[WC] monoclinic NaOH (P21/m): calculated widest gap near the Fermi level = 2.797 eV, calculated gap between filled and empty levels = 2.797 eV
[rev-vdW-DF2] r-BN, 2D sheet, 1 layer thick: ionization potential = 5.97 eV
[rev-vdW-DF2] bcc Rb, substitutional Ba impurity, substituted fraction x = 1/32 (remark: doubtful: it includes the strain energy of another functional's geometry): substitution energy = 0.44 eV
[GGA-PBE] rhombohedral BaTiO3, Fe incorporated on the Ti sublattice, substituted fraction x = 1/7: net spin moment of the cell = 4 μB, largest spin moment on one atom = 2.909 μB
[GGA-PBEsol] PbHgS2 (R3m), (11-20) face, 4.1 Å thick film: ionization potential = 5.24 eV
[GGA-PBE] ordered Hf0.5Zr0.5N (P4/mmm), (110) face, 6.8 Å thick film: work function = 2.27 eV
[PBE0@PBE] AlN (Fm-3m), (001) face, 8.1 Å thick film: calculated band gap = 5.12 eV [measured: bulk AlN (2H, P63mc): band gap 6.2 eV (direct)]
[MACE-MPA-0+D3(BJ) (machine-learned potential)] ordered Mg0.2Zn0.8O (R3m): bulk modulus = 136 GPa
[DFT-LDA] MoCu2Rh (P-6m2): lattice constant a = 2.624 Å, lattice constant c = 8.616 Å
[GGA-PBEsol] ZrTaIr2Si2 (Pmn2_1), (100) face, 7.7 Å thick film: mean distance to the nearest neighbour = 2.453 Å, distance between the film's outermost nuclei = 6.297 Å, shortest distance between two atoms = 2.292 Å
[DFT-LDA] InAlO3 (R3c) (remark: doubtful: it includes the strain energy of another functional's geometry): formation energy = -2.66 eV/atom
[PBE+D3(BJ)] ScSbSeTe2 (Cm), 2D sheet, 1 layer thick: electron affinity = 4.54 eV
[r²SCAN] Fe2CoNiB2 (Fmm2), (110) face, 3.6 Å thick film: density of states within about 0.2 eV of the Fermi level = 0.548 states/eV per atom, spin polarisation near the Fermi level = -32.51 %, largest spin moment on one atom = 2.753 μB
[GGA-PBEsol] In2Ga3AlAs5P (Cm): hole mass (harmonic mean over directions) = 0.093 m_e, energy of mixing from In2Ga3AlP6 and In2Ga3AlAs6 in the Cm structure = 7.199 meV/atom
[r²SCAN] Zr4Ti4N5 (P-4m2), C incorporated on the N sublattice (next to 2 Ti and 4 Zr), 20% C-doped: density of states within about 0.4 eV of the Fermi level = 0.549 states/eV per atom
[PET-OMAD-S (machine-learned potential)] ZrSnS2TeSe, 2D sheet: formation energy = -0.78 eV/atom